compound  symmetry  system  method  remark  result
ZnGaAlO4  Imma  -  PBE+D3(BJ)  doubtful: it includes the strain energy of another functional's geometry  formation energy -2.23 eV per atom
PbCO3  -  (010) film, about 8 Å thick, with Se for the outermost O  WC  -  calculated smallest direct gap 1.757 eV
hexagonal GaP  -  neutral Ga self-interstitial, 36-atom supercell, Ga-rich conditions  PET-OMat-S (machine-learned potential)  -  formation energy 2.38 eV
ZnWO4  F-43m  vanadium dopant on a W site, 25% V doping  GGA-PBEsol  -  net spin moment of the cell 1 μB; largest spin moment on one atom 0.198 μB
Ga2AlPAs2  Cm  (010) surface, 7.9 Å film  PBEsol+D3(BJ)  doubtful: it includes the strain energy of another functional's geometry  surface energy 1.05 J/m²
Ge2SSe  Pmc21  sheet, 2 layers  rev-vdW-DF2  -  mean distance to the nearest neighbour 2.480 Å; height between the outermost atoms 7.998 Å; mean spacing of the layers 5.370 Å
Cu2ClBr  Pmc21  (010) surface, 19.9 Å film  GGA-PBE  -  calculated band gap 0.87 eV
Mg2ZnO3  Immm  (001) surface, 9.1 Å film  HSE06@PBE  -  electron affinity 2.81 eV
hcp Al  P63/mmc  (10-10) surface, 9.8 Å film  PW91  -  density of states within about 0.4 eV of the Fermi level 0.465 states/eV per atom
Al2Cu  P-3m1  -  MS2  -  density of states within about 0.4 eV of the Fermi level 0.262 states/eV per atom
matlockite-type BaFCl  P4/nmm  (100) surface, film thickness 10.9 Å  PBE0@PBE  -  calculated band gap 6.78 eV
MoSeTe  P6_3mc  -  PET-OMat-S+D3(BJ) (machine-learned potential)  -  lowest optical phonon at the zone centre (negative if imaginary) 28.06 cm⁻¹
LaMnRuSi2  I-4m2  -  GGA-PBEsol  -  density of states within about 0.2 eV of the Fermi level 0.492 states/eV per atom; spin polarisation near the Fermi level -4.20 %; largest spin moment on one atom 2.520 μB
Zr4VC5  R-3m  B dopant on a C site (site 2 of 3), 20% B doping  GGA-PBEsol  -  lattice constant a 3.240 Å; lattice constant c 40.21 Å; mean distance from the doped site to its 6 nearest neighbours 2.417 Å; change in volume per atom 2.268 %
Ga2CO  P3m1  -  MACE-MPA-0 (machine-learned potential)  without LO-TO splitting  highest zone-center phonon frequency 572 cm⁻¹
GaAlNP  P3m1  -1% biaxial strain in the (0001) plane, indexed on the ordered cell  PBE0  -  calculated widest gap near the Fermi level 0.484 eV; calculated gap between filled and empty levels 0.484 eV